Crystal & Symmetry & System & Theory & Remark & Result \\
\hline
tetragonal rubidium calcium hydride Rb4Ca3H10 & #139 & - & r2SCAN & - & phonon free energy Fph(50 K) 85 meV/atom; phonon free energy Fph(100 K) 82 meV/atom; phonon free energy Fph(200 K) 68 meV/atom; phonon free energy Fph(298 K) 48 meV/atom; phonon free energy Fph(600 K) -45 meV/atom; phonon free energy Fph(1000 K) -221 meV/atom \\
monoclinic silver fluoride Ag2F5 & #12 & - & r2SCAN & - & phonon cutoff frequency 624 1/cm; zone-center wavenumber νLO of the highest longitudinal mode 610 1/cm; average phonon frequency 242 1/cm; Debye temperature from the mean lattice vibrational frequency 464 K; largest phonon band gap 45 1/cm; zero-point energy correction 44.9 meV/atom \\
AgInGa4Te8 & C2 & holes & HSE06 + SOC & - & Seebeck coefficient S at T = 300 K and doping concentration 1e+18 cm⁻³ 388 μV/K; Seebeck coefficient S at T = 300 K and doping concentration 1e+19 cm⁻³ 216 μV/K; Seebeck coefficient S at T = 300 K and doping concentration 1e+20 cm⁻³ 115 μV/K; Seebeck coefficient S at T = 300 K and doping concentration 1e+21 cm⁻³ 36 μV/K \\
orthorhombic lanthanum dititanate & #36 & - & r2SCAN & signs depend on the cell's orientation & d15 coefficient -12.6 pC/N; d24 coefficient 13.7 pC/N; d31 coefficient 20.6 pC/N; d32 coefficient -1.4 pC/N; d33 coefficient -43.8 pC/N \\